{"compound": "Ti2Si", "space_group": "#140", "system": "(001) facet", "method": "DFT (PBEsol)", "work function [eV]": 4.48}
{"compound": "Sn2Sc6O", "space_group": "#164", "system": "(10-10) facet", "method": "r2SCAN meta-GGA", "work function [eV]": 3.80}